Calculations on orthorhombic FrGdCuS3 in Cmcm with r2SCAN+rVV10 yield a nearest neighbours (Cu–S) of 2.28 Å, a nearest neighbours (Gd–S) of 2.72 Å and a nearest neighbours (Fr–S) of 3.62 Å. Calculations on rhombohedral Hf4MoC3N2 in R-3m with DFT (r2SCAN) yield a mean Bader basin volume (Hf) of 10.8 Å³, a mean Bader basin volume (Mo) of 11.7 Å³, a mean Bader basin volume (C) of 12.2 Å³ and a mean Bader basin volume (N) of 12.6 Å³. Calculations on orthorhombic BaBi2O5 in Cmcm with DFT (r2SCAN) yield a plasma frequency of 0.68 eV, a rms Fermi velocity of 2.81 ×10⁵ m/s, a resistivity times mean free path of 334 ×10⁻¹⁶ Ω m², a lowest plasma frequency of 0.36 eV, a highest plasma frequency of 1.01 eV and a resistivity times mean free path along best axis of 165 ×10⁻¹⁶ Ω m². Calculations on orthorhombic LaMgON in Pca2_1 with hybrid DFT (HSE06) yield a calculated band gap of 2.54 eV.